Compound  System  Theory  Remark  Result
gaseous ZrCpBr  name: bromo(cyclopentadienyl)zirconium  ωB97M-V//ωB97X-D3(BJ)  -  change in the cation's energy on relaxing from the neutral's geometry -0.03 eV
a free-standing (011) film of 8 cation layers cut from monoclinic (P21/c) Hf0.5Zr0.5O2  Hf and Zr in alternate planes, in-plane lattice relaxed, with areas as cut, bare  r²SCAN+rVV10  not checked against measurements  surface energy (mean of both faces) 1.86 J/m2; energy relative to the bulk monoclinic (P21/c) phase 546.9 meV per cation; magnitude of the difference between its faces' vacuum levels 0.01 eV
In on Si's site with added H near the interface of SiO2 on Si(001)  3.6 Å into the Si from interface 1  HSE06  one site in one model; not checked against measurements  binding energy (positive if bound) relative to a free H atom (charge 0 before and after) 2.41 eV; binding energy (positive if bound) relative to a free H atom (Fermi level at the VBM of Si) 2.41 eV; binding energy (positive if bound) relative to a free H atom (Fermi level at mid-gap of Si) 2.08 eV; binding energy (positive if bound) relative to a free H atom (Fermi level at the CBM of Si) 1.51 eV
pseudomorphic Mg on bare TiC(100)  -  RPBE  the same calculation in r2SCAN+rVV10 missed its lab check on wetting  energy per atom to add monolayer 1 from the unstrained bulk metal (negative if it wets) -0.29 eV; energy per atom to add monolayer 2 from the unstrained bulk metal 0.08 eV; energy per atom to add monolayer 3 from the unstrained bulk metal 0.05 eV; change in surface energy from the first monolayer, against the bulk metal -0.50 J/m²; binding energy per atom of the first monolayer against free atoms (positive if bound) 1.63 eV